Simulation summary

1. MoN [P6_3/mmc]: PBE DOS within ~0.4 eV of EF 0.420 states/eV per atom
2. Bi2Te3, sheet: HSEsol valence band maximum below the vacuum level 5.8 eV
3. MoSeTe, nanosheet, 2L, parallel, top-layer Te over bottom-layer Mo: PBE+D3(BJ) (remark: doubtful) valence band maximum below the vacuum level 5.5 eV
4. GaS, nanosheet, 180°-twisted bilayer, S-on-Ga stacking: LDA (VWN) calculated electronic band gap 2.0 eV
5. LaTeF [P6_3mc]: PET-MAD-S 1.6 (machine-learned potential) bulk modulus B0 51 GPa
6. AlBN2 [P3m1]: PBEsol calculated electronic band gap 4.0 eV
7. ordered Zn0.5Hg0.5S [Pmn2_1]: PBE calculated electronic band gap 0.6 eV
8. perovskite AlTi3C: PET-OMAD-S (machine-learned potential) E_f -0.6 eV per atom
9. BiSbSeTe2, nanosheet, two monolayers in the same orientation, tellurium above tellurium: MACE-MPA-0+D3(BJ) (machine-learned potential) interlayer binding energy Eb of the two sheets 0.261 J/m²
10. Sr2ZnMoO6 [Fm-3m]: PBEsol (remark: doubtful: it includes the strain energy of another functional's geometry) E_f -2.4 eV per atom
11. CdF2, nanosheet, bilayer, parallel stacking, F above subsurface F: HSE06 calculated lowest direct band-gap energy E_dir 5.503 eV
12. MoS2, nanosheet: optB88-vdW (remark: doubtful: it includes the strain energy of another functional's geometry) E_f -1.0 eV per atom